Computed values

Task: estimate the r2SCAN+rVV10 result for the (401̄) facet of cobalt palladium niobium selenide (Co₂PdNb₄Se₁₂) (space group C2/m, No. 12) (no spin).
Answer: work function φ 5.45 eV